With DFT (LDA), we obtain for Ga2TeS [R-3m] an E_form of -0.4 eV atom⁻¹.